VASP (PBEsol with hybrid band edges) gives diamond (C) containing 10^18.75 B atoms/cm³, synthesized in 10^−3 bar of hydrogen at 1700 °C and subsequently heat-treated at 575 °C (remark: hydrogen from H2 or its compound with the anion, whichever gives it the lower chemical potential; in holes, at the solubility limit) a log10 of the doping limit per cm³ of 17.76.
r²SCAN gives hexagonal BaCeN$_2$ in P6$_3$/mmc a density of 6.88 g/cm³, an energy above competing phases of -102 meV/atom and a cohesive energy of 5.17 eV/atom.
r²SCAN predicts that L21 InCu2Tm (remark: 4f moments left out) has a magnetic moment of 0.0 μB per atom.
r²SCAN gives orthorhombic BaRh$_2$B$_2$ (101) in Fddd a surface energy of 1.1 J/m².
r²SCAN gives Ta2Ni3Si in P63/mmc a density of 12.21 g/cm³, an energy above competing phases of 19 meV/atom, a cohesive energy of 6.26 eV/atom and a states at Fermi level of 0.58 per eV per atom.
r²SCAN+rVV10 predicts that orthorhombic CaThSi$_2$ (001) in Pmmn has a work function of 2.2 eV.
HSE06 gives tetragonal Li$_4$TiS$_4$ in I$\bar{4}$2m a calculated band gap of 3.5 eV.
r²SCAN gives CaY2Cu3Si3 in P3m1 a formation energy of -0.6 eV per atom.
r²SCAN predicts that Cu3ZnScS4 in P1 (no spin) has a density of 4.53 g/cm³, a cohesive energy of 4.13 eV/atom and a states at Fermi level of 0.114 per eV per atom.
GGA-PBE predicts that L10 TaIr (100) has a surface energy of 2.9 J/m².
VASP (PBEsol, Makov-Payne) gives threefold-coordinated oxygen vacancy adjacent to Ti in HfO$_2$ at Δμ(O) = −4.15 eV (remark: Fermi level 2 eV below the conduction edge) a formation energy of 0.591 eV.
r²SCAN with independent particles and HSE06's gap, at 589 nm gives rhombohedral NaLuTe$_2$ in R$\bar{3}$m (gap: HSE06, wavelength: 589, thickness: 500) a refractive index at 589 nm, if that lies below the direct gap of 2.80 and a birefringence at 589 nm, if that lies below the direct gap of 0.262.
GGA-PBE gives trigonal CuSb$_2$Se$_4$ in P$\bar{3}$m1 a formation energy of -0.2 eV per atom.
Our DFT code (PBEsol) predicts that Si: silicon with 2 O and 1 H added, in charge state −1, structure ee5859 has an energy from the start of -0.08 eV.
GGA-PBE predicts that orthorhombic Ba$_2$CaAl$_2$Ge$_2$ (010) in Immm has a work function of 1.8 eV.
RPBE predicts that hexagonal BaRu$_3$Si$_2$ (10$\bar{1}$0) in P6/mmm has an adsorption energy of N by RPBE of -0.49 eV.